Simulation summary

NbIr₂ in I4₁/amd was studied in DFT-PBEsol, where its density equals 16.80 g/cm³, its mean distance to the nearest neighbour equals 2.701 Å and its mean distance from Ir to its 6 nearest neighbours equals 2.555 Å.
Within mBJ, SnSSe in I4₁md (uniaxial strain ε = +1.5% along [110]) is found to have a calculated smallest direct gap of 1.403 eV.
ZrPtGe in F-43m ((001) biaxial strain, ε = -4.5%) was studied in DFT-r2SCAN, where its energy relative to the unstrained cell equals 55.44 meV/atom and its mean in-plane stress, positive in tension equals -10.21 GPa.
lead(IV) sulfide (PbS₂) in Fd-3m was studied in optPBE-vdW, where its calculated band gap equals 0.21 eV.
Within DFT (LDA), TaGe in Cmcm (cell parameters taken from HfGe) is found to have a density of states within about 0.2 eV of the Fermi level of 0.716 states/eV per atom.
Within DFT-HSE06, Cu₂NiSiO₄ in P2/m is found to have a mean electron mass of 0.69 electron masses.
Within PET-OMat-S+D3(BJ) (machine-learned potential), LaAlSeS in Pm is found to have a highest zone-centre vibration of the computed cell of 337.1 cm⁻¹ and an energy of mixing from LaAlSe2 and LaAlS2 in the Pm structure of 37.34 meV/atom.
Within DFT (LDA), BaPtWO6 in P312 (remark: doubtful: it includes the strain energy of another functional's geometry) is found to have an energy of formation of -2.18 eV per atom.
Within SevenNet-0 (machine-learned potential), Sc₄S₃O₅ in Cm is found to have a volume of 16.6 Å³ per atom.
TiNi₂P₂ in I4/mmm was studied in SCAN, where its calculated band gap equals 0.00 eV.
ordered GaTe₀.₇₅Se₀.₂₅ in Pm ([100]–[010] shear strain: +3%) was studied in RS-DDH, where its calculated smallest direct gap equals 1.220 eV.
MgCd3S2Te2 in Pm (on the lattice of MgZn3S2Te2) was studied in DFT-PBEsol (remark: without LO-TO splitting), where its top optical phonon equals 418 cm⁻¹.